compound  space group  system  functional  remark  result
CoMn<sub>3</sub>Ni<sub>4</sub>  P4/mmm, #123  under uniaxial strain of +2.4% in the [110] direction  OFR2  not the ground state  density of states within about 0.2 eV of the Fermi energy 1.124 states/eV per atom; spin polarisation near the Fermi level 20.68 %; highest spin magnetic moment among all atomic sites 2.016 μB
LaZnSn<sub>2</sub>  P4/nmm, #129  in the YZnSn<sub>2</sub> lattice  optB88-vdW+U  -  theoretical band gap 0.00 eV
Ga<sub>6</sub>AlAs<sub>7</sub>  R3m, #160  -  DFT-PBEsol  -  theoretical E<sub>g</sub>^dir 0.537 eV
ordered GaI<sub>0.5</sub>Br<sub>0.5</sub>  C2/m, #12  -  HSE06+D3(BJ)  -  theoretical band gap 1.21 eV
ScZrSnN  P6<sub>3</sub>mc, #186  in the ScTiSnN lattice  hybrid DFT (HSE06)  -  theoretical band gap 0.00 eV
Eu<sub>2</sub>FeH<sub>6</sub>  Fm-3m, #225  -  DFT (r2SCAN)  without LO-TO splitting  ω<sub>max</sub>(Γ) 1619 cm^-1
Sn<sub>3</sub>Pb<sub>5</sub>O<sub>12</sub>  P1, #1  (001) in-plane biaxial strain of +1%  DFT-PBEsol  doubtful  direction-averaged optical dielectric constant 7.452; directionally averaged long-wavelength refractive index 2.730
ordered Sn<sub>0.6</sub>Ge<sub>0.4</sub>Te<sub>2</sub>  P-3m1, #164  -  r²SCAN+rVV10  doubtful: it relaxed to a cell whose proportions differ from the given one's by over 8%  E<sub>form</sub> -0.07 eV atom⁻¹
Ca2WO5  C2/c  -  hybrid DFT (HSE06)  -  B<sub>0</sub> 96 GPa
c-Zr3N4  I-43d  +2% biaxial strain in the (001) plane  DFT-PBEsol  -  lowest zone-center optical phonon frequency (negative if imaginary) 127.1 cm^-1
HfNb<sub>2</sub>Mo<sub>5</sub>  I4/mmm, #139  -  PET-OMAD-S (machine-learned potential)  without LO-TO splitting  ω<sub>max</sub>(Γ) 244 cm^-1
Ti3Nb3Au2  R32  -  r²SCAN+rVV10  -  mean atomic volume 16.9 Å3/atom